Calculations on the reaction AlCl* + F* + HCl(g) → AlCl2* + HF(g) at a top Al atom (originally bonded to 3 F and 3 O) on F-terminated α-Al2O3(0001) (10.2 F/nm²) (reconstructed surface, 1.37 nm² cell) with rev-vdW-DF2//r2SCAN+rVV10 (remark: not checked against measurements; a state may be metastable; the starting site has a lower form; the surface has many rebuilt forms, and lower ones may exist) yield a reaction energy of the ligand's uptake of 0.41 eV.